DFT results

formula; space group; case; method; remark; change in relaxed cleavage energy per hafnium atom (energy of segregation from the crystal to the cleaved surface, negative means embrittlement) [eV]; change in relaxed work of separation ΔW_sep/W_sep,0 relative to the pure crystal [%]; relaxed work of separation W_sep (both surfaces combined) [J m⁻²]
molybdenum disilicide; I4/mmm, tetragonal; cleavage along a (001) plane doped with Hf at Mo sites, C11b structure, 2.44 Hf per nm² or 1 per 4 primitive cells of the plane, neutral cell, cut between atomic planes 1.33 Å apart, with Si outermost on both sides; RPBE on rescaled r2SCAN geometries; not checked against measurements; -1.37; -12.1; 3.82